Computed values

## gas-phase reaction MnBr2 → MnBr + Br
ωB97M-V//PBE0-D3(BJ) results
bond dissociation enthalpy, ΔH_298: 380.5 kJ/mol
reaction Gibbs free energy at 298 K and 1 bar: 342 kJ/mol
reaction Gibbs free energy at 500 K and 1 bar: 315 kJ/mol
reaction Gibbs free energy at 700 K and 1 bar: 287 kJ/mol

## gas-phase reaction Cu(dmamp) → Cu + dmamp, dmamp: 1-dimethylamino-2-methyl-2-propoxo
ωB97M(2)//PBE0-D3(BJ) results
remark: not checked against measurements
bond dissociation enthalpy, ΔH_298: 327.3 kJ/mol

## gas-phase reaction GaH2Ph → GaH2 + Ph
CCSD(T)//PBE0-D3(BJ) results
remark: not checked against measurements
bond dissociation enthalpy, ΔH_298: 370.4 kJ/mol

## the gas-phase reaction SbH2(tBu) → SbH2 + tBu
ωB97M(2)//PBE0-D3(BJ) results
bond dissociation enthalpy, ΔH_298: 214.7 kJ/mol

## gas-phase reaction GaH2(NMe2) → GaH(NMe2) + H
CCSD(T)//PBE0-D3(BJ) results
remark: not checked against measurements
bond dissociation enthalpy, ΔH_298: 348.1 kJ/mol

## gas-phase reaction NiCl2(C2H4) → NiCl2 + C2H4
ωB97M(2)//PBE0-D3(BJ) results
remark: this method missed its lab check
bond dissociation enthalpy, ΔH_298: 65.4 kJ/mol

## the gas-phase reaction MoCl3 → MoCl2 + Cl
ωB97M(2)//PBE0-D3(BJ) results
bond dissociation enthalpy, ΔH_298: 386.7 kJ/mol

## gas-phase reaction SiMe3(Me-amd) → SiMe3 + Me-amd, Me-amd: N,N'-dimethylacetamidinato
r2SCAN-D4//PBE0-D3(BJ) results
remark: not checked against measurements
bond dissociation enthalpy, ΔH_298: 363.1 kJ/mol

## gas-phase reaction Hf(MeCp)Et3 → Hf(MeCp)Et2 + Et
CCSD(T)//PBE0-D3(BJ) results
remark: not checked against measurements
bond dissociation enthalpy, ΔH_298: 305.1 kJ/mol

## gas-phase reaction MnF3 → MnF2 + F
PBE0-D3(BJ) results
bond dissociation enthalpy, ΔH_298: 303.6 kJ/mol
reaction entropy at 298 K and 1 bar: 115 J/(mol K)

## gas-phase reaction MoCl4(NH2) → MoCl3(NH2) + Cl
CCSD(T)//PBE0-D3(BJ) results
bond dissociation enthalpy, ΔH_298: 239.8 kJ/mol

## gas-phase reaction Zr(NH2)4 → Zr(NH2)3 + NH2
PBE0-D3(BJ) results
remark: not checked against measurements
bond dissociation enthalpy, ΔH_298: 398.9 kJ/mol
reaction entropy at 298 K and 1 bar: 148 J/(mol K)

## gas-phase reaction W(C6H6)2 → W(C6H6) + C6H6
ωB97M-V//PBE0-D3(BJ) results
remark: not checked against measurements; a ground state's spin is unsure
bond dissociation enthalpy, ΔH_298: 388.7 kJ/mol
reaction Gibbs free energy at 298 K and 1 bar: 330 kJ/mol
reaction Gibbs free energy at 500 K and 1 bar: 290 kJ/mol
reaction Gibbs free energy at 700 K and 1 bar: 251 kJ/mol

## gas-phase reaction W(CO)5(PMe3) → W(CO)4(PMe3) + CO
CCSD(T)//PBE0-D3(BJ) results
bond dissociation enthalpy, ΔH_298: 186.4 kJ/mol

## gas-phase reaction Zn(hmds)2 → Zn(hmds) + hmds, hmds: bis(trimethylsilyl)amido
ωB97M(2)//PBE0-D3(BJ) results
remark: not checked against measurements
bond dissociation enthalpy, ΔH_298: 411.5 kJ/mol

## gas-phase reaction CI2 → CI + I
r2SCAN-D4//PBE0-D3(BJ) results
remark: the program warned about an electronic state
bond dissociation enthalpy, ΔH_298: 202.8 kJ/mol

## the gas-phase reaction Ti(iPr)Cl3 → TiCl3 + iPr
PBE0-D3(BJ) results
bond dissociation enthalpy, ΔH_298: 187.3 kJ/mol
reaction entropy at 298 K and 1 bar: 181 J/(mol K)

## the gas-phase reaction Ni(PF3)4 → Ni(PF3)3 + PF3
ωB97M(2)//PBE0-D3(BJ) results
remark: this method missed its lab check
bond dissociation enthalpy, ΔH_298: 187.9 kJ/mol

## the gas-phase reaction Co(CO)2(NO)(SMe2) → Co(CO)2(NO) + Me2S
PBE0-D3(BJ) results
remark: this method missed its lab check
bond dissociation enthalpy, ΔH_298: 112.8 kJ/mol
reaction entropy at 298 K and 1 bar: 165 J/(mol K)

## gas-phase reaction ZrF → Zr + F
PBE0-D3(BJ) results
remark: not checked against measurements; a ground state's spin is unsure; spin-orbit coupling is treated only roughly
bond dissociation enthalpy, ΔH_298: 613.1 kJ/mol
reaction entropy at 298 K and 1 bar: 102 J/(mol K)

## gas-phase reaction ReI4 → ReI3 + I
r2SCAN-D4//PBE0-D3(BJ) results
remark: a ground state's spin is unsure
bond dissociation enthalpy, ΔH_298: 217.1 kJ/mol

## gas-phase reaction SnF4(PMe3) → SnF4 + PMe3
ωB97M(2)//PBE0-D3(BJ) results
remark: not checked against measurements
bond dissociation enthalpy, ΔH_298: 129.2 kJ/mol

## gas-phase reaction IrCp(cod) → Ir(cod) + Cp, cod: 1,5-cyclooctadiene
ωB97M-V//PBE0-D3(BJ) results
remark: not checked against measurements
bond dissociation enthalpy, ΔH_298: 482.2 kJ/mol
reaction Gibbs free energy at 298 K and 1 bar: 419 kJ/mol
reaction Gibbs free energy at 500 K and 1 bar: 376 kJ/mol
reaction Gibbs free energy at 700 K and 1 bar: 333 kJ/mol

## the gas-phase reaction InCl2(NEt2) → InCl(NEt2) + Cl
CCSD(T)//PBE0-D3(BJ) results
remark: not checked against measurements
bond dissociation enthalpy, ΔH_298: 355.3 kJ/mol